Computed values

| compound | space group | case | functional | calculated largest energy gap near the Fermi level [eV] | calculated energy gap between occupied and unoccupied states [eV] |
|---|---|---|---|---|---|
| Mg8S7Se | P3m1 | phosphorus replacing sulfur (PS) (site 3 of 7), dopant: P, 4.76% | PBEsol | 2.505 | 0.000 |
| Sn2GeSi3N8 | C2 | - | HSE03 | 2.824 | 2.824 |
| GeSi5N8 | R-3m | neutral silicon vacancy defect (VSi) (4-fold site), supercell of 28 atoms | r²SCAN | 1.501 | 0.000 |
| Mo4SSe7 | Cm | - | HSE03 | 1.058 | 1.058 |